At the DFT-r2SCAN level, CrB-type CoTh shows a volume-normalised absorption cross-section of a small spherical particle in water over 400–700 nm of 11 μm²/μm³ and a volume-normalised absorption cross-section of a small spherical particle in water over 700–1350 nm of 3.6 μm²/μm³. According to DFT-r2SCAN, Ag₂LaCa (P4/mmm) has a mean Bader charge on calcium atoms of 1.35 e, a mean Bader charge on lanthanum atoms of 1.26 e and a mean Bader charge on silver atoms of -1.30 e. According to DFT-r2SCAN, In₂Au₂Pd₃ (R3̄m) has an absorptive part of the interband relative permittivity at 3 eV of 9.9 and an absorptive part of the interband relative permittivity at 5 eV of 5.0. According to r²SCAN+U, FeCdAgF₆ (P4₂nm) has an average Bader volume of Ag of 19.5 Å^3, an average Bader volume of Cd of 14.8 Å^3, an average Bader volume of Fe of 7.3 Å^3 and an average Bader volume of F of 14.8 Å^3.